DFT results

We ran hybrid DFT (HSE06) on Co replacing Mg (Co_Mg) in tetragonal MgCdSi2P4 [I-4] and found that its (0/−1) level relative to the valence band maximum is 1.79 eV and its (0/−1) level's depth below the conduction band minimum is 0.32 eV. When interstitial Cu (Cu_i) in tetragonal Cu2HgO4 (copper mercury oxide) [I41/a] is calculated with r2SCAN with HSE06 band edges (remark: further charges may be stable), the (+2/+1) level relative to the valence band maximum is 0.88 eV and the (+2/+1) level's depth below the conduction band minimum is 0.73 eV. When Cr replacing Cu (Cr_Cu) in monoclinic Cu2In2SeS3 [C2] is calculated with r2SCAN with HSE06 band edges, the (+1/0) level relative to the valence band maximum is 0.92 eV and the (+1/0) level's depth below the conduction band minimum is 0.16 eV. We ran PBE0 on the Y–N complex (Y_Ge–N_O) in alpha-quartz germanium dioxide [P3121] (remark: N_O–Y_Ge can rearrange into a lower defect; the host may rearrange around N_O–Y_Ge(+1); the host may rearrange around N_O–Y_Ge(+2)) and found that its (+2/+1) level relative to the valence band maximum is 2.18 eV. We ran r2SCAN with HSE06 band edges on Al replacing Zr (Al_Zr) in α-zirconium tungstate (remark: further charges may be stable) and found that its (0/−1) level relative to the valence band maximum is 1.76 eV and its (0/−1) level's depth below the conduction band minimum is 3.42 eV. We ran hybrid DFT (HSE06) on N replacing O (N_O) in rhombohedral dysprosium oxyfluoride (remark: further charges may be stable; 4f levels left out) and found that its (+3/+2) level relative to the valence band maximum is 1.44 eV, its (+3/+2) level's depth below the conduction band minimum is 5.22 eV, its (+2/0) level relative to the valence band maximum is 2.21 eV, its (+2/0) level's depth below the conduction band minimum is 4.45 eV, its (0/−1) level relative to the valence band maximum is 2.42 eV and its (0/−1) level's depth below the conduction band minimum is 4.25 eV. When Li replacing Zn (Li_Zn) in tetragonal NaZnP (sodium zinc phosphide) [P4/nmm] is calculated with hybrid DFT (HSE06), the (0/−1) level relative to the valence band maximum is 0.04 eV and the (0/−1) level's depth below the conduction band minimum is 1.73 eV. When Dy replacing Cd (Dy_Cd) in monoclinic K3Cd2SbO6 [C2/m] is calculated with hybrid DFT (HSE06) (remark: 4f levels left out), the (+1/0) level relative to the valence band maximum is 3.28 eV and the (+1/0) level's depth below the conduction band minimum is 0.05 eV. We ran DD-RSH-CAM on a vacant Ag site (Vac_Ag) in monoclinic Ag2Al2Te3Se [C2] and found that its (0/−1) level relative to the valence band maximum is 0.06 eV and its (0/−1) level's depth below the conduction band minimum is 2.41 eV. When S replacing C (S_C) in zincblende silicon carbide is calculated with r2SCAN with HSE06 band edges (remark: further charges may be stable), the (+2/+1) level relative to the valence band maximum is 2.01 eV and the (+2/+1) level's depth below the conduction band minimum is 0.22 eV. When the Mo–C complex (Mo_In–C_O) in bixbyite indium oxide is calculated with hybrid DFT (HSE06) (remark: a level of C_O–Mo_In may be missing), the (+3/+1) level relative to the valence band maximum is 1.91 eV and the (+3/+1) level's depth below the conduction band minimum is 0.70 eV. When interstitial H in Li2(OH)I [Pnma] is calculated with hybrid DFT (HSE06), the (+1/−1) level relative to the valence band maximum is 3.38 eV and the (+1/−1) level's depth below the conduction band minimum is 2.07 eV. We ran r2SCAN with HSE06 band edges on Fe replacing Hf (Fe_Hf) in monoclinic Hf3SnO8 (hafnium tin oxide) [P2] (multiplicity 1, Wyckoff letter c, fractional position 0.5, 0.5, 0) (remark: further charges may be stable) and found that its (−1/−2) level relative to the valence band maximum is 4.16 eV, its (−1/−2) level's depth below the conduction band minimum is 1.34 eV, its (−2/−4) level relative to the valence band maximum is 5.06 eV and its (−2/−4) level's depth below the conduction band minimum is 0.45 eV. When Si replacing Ga (Si_Ga) in luzonite-type Ga3AlAs4 is calculated with hybrid DFT (HSE06), the (+1/0) level relative to the valence band maximum is 1.66 eV and the (+1/0) level's depth below the conduction band minimum is 0.00 eV. When interstitial I (I_i) in orthorhombic lead bromide iodide [Pnma] is calculated with hybrid DFT (HSE06) (remark: further charges may be stable), the (+3/+2) level relative to the valence band maximum is 0.22 eV, the (+3/+2) level's depth below the conduction band minimum is 3.04 eV, the (+2/+1) level relative to the valence band maximum is 0.23 eV, the (+2/+1) level's depth below the conduction band minimum is 3.02 eV, the (+1/−1) level relative to the valence band maximum is 1.98 eV and the (+1/−1) level's depth below the conduction band minimum is 1.27 eV. We ran hybrid DFT (HSE06) on Eu replacing Ca (Eu_Ca) in orthorhombic Sr2CaP2 (strontium calcium phosphide) [Ibam] and found that its (+1/0) level relative to the valence band maximum is 0.13 eV and its (+1/0) level's depth below the conduction band minimum is 1.83 eV.